First-principles data

When a Lu_Ba center in Ba2LaRuO6 (P-1) (25% Lu) is calculated with WC (remark: not the ground state), the total spin magnetic moment of the cell is 5 Bohr magnetons and the largest atomic spin magnetic moment is 1.708 Bohr magnetons.
When ZrCuSn (P63mc) is calculated with DFT-r2SCAN, the heat of formation is -0.43 eV per atom.
When a sheet of Pt4S2Se3Te3 (Cm) (2 layers) is calculated with HSE06+D3(BJ) (remark: doubtful: this k-mesh is coarse for a metal), the WF is 4.08 eV.
When the Nb8Ge (100) surface (Fmmm) (9.2 Å film) is calculated with PET-OMat-S (machine-learned potential), the surface energy is 1.91 J/m².
When a W_Y center in y-yttrium disilicate (1 in 8) is calculated with optB88-vdW (remark: doubtful: it includes the strain energy of another functional's geometry), the substitutional energy is 8.41 eV.
We ran SevenNet-0 (machine-learned potential) on the (11-20) surface of Sc2InSe (R-3m) (5.4 Å film) and found that its surface energy is 0.91 J/m².
We ran DFT-r2SCAN on HfVO4 (P2/c) and found that its heat of formation is -3.20 eV per atom.
When a Bi_P center in zinc-blende boron phosphide (F-43m) (1 in 27) is calculated with WC, the calculated largest gap near E_F is 0.990 eV and the calculated electronic gap between occupied and empty levels is 0.990 eV. Experimentally, undoped BP (zinc blende, F-43m) has a band gap of 2.02 eV (single crystal, 298 K, indirect, photo-emf at Au contact).
We ran DFT-r2SCAN on Pd substituting for Pt (6-fold site) in PtI3 (C2/c) (1 in 8) and found that its cell parameter a is 6.981 Å, its b-axis length is 12.18 Å, its cell length c is 13.41 Å, its average distance from the dopant site to its 6 nearest neighbors is 2.741 Å and its volumetric strain based on volume per atom is -0.639 %.
When a Sn_Zr center (site 3 of 3) in ScZr5N6 (C2/m) (1 in 15) is calculated with DFT-PBEsol, the N(E) within ~0.4 eV of E_F is 0.297 states/eV per atom.
We ran PET-MAD-S 1.6 (machine-learned potential) on Pb6Te3SeBr4 (P1) and found that its bulk modulus is 14 GPa.
When InGa2Al3Sb2P4 (P1) is calculated with DFT-HSE06 (remark: doubtful: it includes the strain energy of another functional's geometry), the enthalpy of mixing ΔH_mix from the R3 end members InGa2Al3Sb6 and InGa2Al3P6 is 42.78 meV per atom.
When a Si_Al center (site 2 of 4) in Hf3NbAl8 (Cm) (1 in 24) is calculated with WC (remark: doubtful: it includes the strain energy of another functional's geometry), the substitutional energy is 0.26 eV.
We ran r²SCAN+rVV10 on the Ti2RuNi2Al5 (101) surface (P4/mmm) (8.6 Å film) and found that its calculated bandgap is 0.00 eV.
We ran MACE-MPA-0 (machine-learned potential) on LiAg3Bi4Zr2O8Se4 (C222) and found that its heat of formation is -1.47 eV per atom.
We ran DFT-r2SCAN on InAlO3 (Cmc2_1) and found that its hole conductivity effective mass (directional harmonic mean) is 1.743 mₑ.
When the MoPd2 (0001) surface (R-3m) (13.5 Å film) is calculated with DFT-r2SCAN, the mean nearest-neighbour (NN) spacing is 2.724 Å, the slab thickness between the outermost nuclei is 11.19 Å and the minimum interatomic distance is 2.714 Å.
When a Ge_Ga center in Ti4AuGaC2 (P-6m2) (1 in 4) is calculated with HISS, the N(E) within ~0.4 eV of E_F is 0.387 states/eV per atom.
When the Cs2RbAsF6 (110) surface (Fm-3m) (6.6 Å film) is calculated with optB88-vdW, the valence band maximum below the vacuum level is 5.40 eV.
When an Ag_Al^× center (next to 3 Ag and 9 Al) in Ag3Al5 (P2/m) (32-atom cell) is calculated with DFT (LDA), the N(E) within ~0.4 eV of E_F is 0.312 states/eV per atom.
When the K2Li2SnTe4 (110) surface (Fmm2) (8.6 Å film) is calculated with DFT-PBEsol, the mean nearest-neighbour (NN) spacing is 2.899 Å, the slab thickness between the outermost nuclei is 7.778 Å and the minimum interatomic distance is 2.704 Å.
When Fe3PtNi2 (P4/mmm) is calculated with SevenNet-0 (machine-learned potential), the bulk modulus is 191 GPa.
We ran DFT (LDA) on a Mo_V center in NbV2C (Cmcm) (1 in 12) and found that its N(E) within ~0.4 eV of E_F is 0.510 states/eV per atom.
We ran DFT-HSE06 on Pd substituting for Au (next to 11 Au, 1 Pt and 1 Sr) in SrPtAu11 (P-1) (1 in 22) and found that its N(E) within ~0.4 eV of E_F is 0.253 states/eV per atom.
We ran SevenNet-l3i5 (machine-learned potential) on Mg4Sc3Ag (P4/mmm) and found that its V/N is 21.9 Å3/atom.
We ran DFT-HSE06 on an Ag_Rh center in Nb2RhCo2 (P4/mbm) (1 in 6) and found that its N(E) within ~0.4 eV of E_F is 0.362 states/eV per atom.
We ran PBEsol+DMFT on Ta3NbZn4 (I4mm) and found that its max. long-lived d moment (PM state) is 0.131 Bohr magnetons, its instantaneous d-shell moment (maximum over sites) is 1.755 Bohr magnetons and its effective mass enhancement is 1.026.
We ran optB88-vdW on the Y6In2C (111) surface (Fm-3m) (11.2 Å film) and found that its WF is 3.81 eV.
When a neutral Al vacancy (next to 7 Al, 6 Cu and 1 Zr) in ZrCu5Al7 (C2) (26-atom cell, from the pure elements) is calculated with DFT-PBEsol, the defect formation enthalpy ΔH_f is 1.83 eV.
We ran DFT-r2SCAN on Sb substituting for Cr in V2CrMn (P4/mmm) (1 in 8) and found that its N(E) within ~0.4 eV of E_F is 0.637 states/eV per atom.
When an As_Se center (site 3 of 4) in In2Cu2Hf3Se8 (P-1) (1 in 16) is calculated with DFT (LDA), the calculated electronic gap between occupied and empty levels is 0.000 eV.
We ran DFT (LDA) on a Va_Zn^× center in ZnBiInS4 (Imma) (28-atom cell) and found that its largest atomic spin magnetic moment is 0.000 Bohr magnetons.